DFT results

| Formula | Space group | Method | Result | observed |
|---|---|---|---|---|
| Ga4Au3IrY2 | No. 115 | r2SCAN | mean Bader charge (Y) 1.81 e; mean Bader charge (Ir) -1.04 e; mean Bader charge (Au) -1.29 e; mean Bader charge (Ga) 0.32 e | - |
| platinum diselenide (PtSe2) | No. 166 | r2SCAN+rVV10 | mean Bader charge (Pt) 0.17 e; mean Bader charge (Se) -0.09 e | - |
| CoFe5Zr6 | No. 71 | r2SCAN | electrons per atom (filled shells, Zr 4d) 3.2; band centre from the Fermi level (filled shells, Zr 4d) -2.21 eV; electrons per atom (filled shells, Fe 3d) 6.9; band centre from the Fermi level (filled shells, Fe 3d) -1.65 eV; electrons per atom (filled shells, Co 3d) 7.8; band centre from the Fermi level (filled shells, Co 3d) -2.32 eV | - |
| MnBiCaO5 | No. 14 | r2SCAN+U | energy of formation -1.9 eV/atom | - |
| SnRh4As3 | No. 6 | r2SCAN | electrons per atom (filled shells, As 4s) 1.6; band centre from the Fermi level (filled shells, As 4s) -12.07 eV; electrons per atom (filled shells, As 4p) 3.3; band centre from the Fermi level (filled shells, As 4p) -4.64 eV | - |
| NdK3P2S8 | No. 14 | r2SCAN+rVV10 | mean electron mass 1.40 m_e | - |
| ScAs3S6 | No. 11 | r2SCAN+rVV10 | mean Bader charge (Sc) 1.84 e; mean Bader charge (As) 0.91 e; mean Bader charge (S) -0.76 e | - |
| Ir4Mn3V | No. 47 | r2SCAN | shear modulus 126 GPa; Young's modulus 320 GPa; Poisson ratio 0.27; density 15 g/cm³; hydrostatic bulk modulus 233 GPa; universal anisotropy index 0.68 | - |
| ZnCd4O5 | No. 79 | r2SCAN | electrons per atom (filled shells, Cd 4d) 9.9; band centre from the valence band top (filled shells, Cd 4d) -6.91 eV; electrons per atom (filled shells, Zn 3d) 9.9; band centre from the valence band top (filled shells, Zn 3d) -4.83 eV; electrons per atom (filled shells, O 2p) 5.3; band centre from the valence band top (filled shells, O 2p) -2.34 eV | - |
| La11Mg9Pd4 | Cmmm | r2SCAN | volume 29 Å³/atom | - |
| PtLa8P3Te4 | No. 166 | r2SCAN+rVV10 | electrons per atom (filled shells, La 5d) 2.0; electrons per atom (filled shells, La 4f) 0.2; band centre from the Fermi level (filled shells, La 4f) -2.37 eV; electrons per atom (filled shells, Pt 5d) 8.9; band centre from the Fermi level (filled shells, Pt 5d) -3.62 eV; electrons per atom (filled shells, P 3p) 3.8 | - |
| In2CoZr6 | No. 189 | r2SCAN | states at the Fermi level per eV per atom of its element (Zr 4d) 0.95; states at the Fermi level per eV per atom of its element (Co 3d) 0.49; states at the Fermi level per eV per atom of its element (In 5s) 0.026; states at the Fermi level per eV per atom of its element (In 5p) 0.32 | - |
| YScPtZn | F-43m | r2SCAN | electrons per atom (filled shells, Zn 3d) 9.9; band centre from the Fermi level (filled shells, Zn 3d) -7.49 eV | - |
| TiBi2CaO6 | No. 146 | r2SCAN shifted to the HSE06 gap | onset of direct absorption at 1 per μm 4.16 eV; calculated onset above band gap 0.06 eV; onset of direct absorption at 10 per μm 4.17 eV; direct absorption at 589 nm 0.00 per μm; efficiency of an ideal solar cell 0.5 μm thick by direct absorption 0.0 % | - |
| WO3 | R-3c | r2SCAN | cohesive energy with spin-orbit coupling 6.29 eV/atom | WO3 (P21/c): cohesive energy 2439.8 kJ/mol (enthalpy of atomisation at 298.15 K) |
| ZrK4Te4 | No. 137 | r2SCAN+rVV10 | mean Bader charge (K) 0.80 e; mean Bader charge (Zr) 1.68 e; mean Bader charge (Te) -1.22 e | - |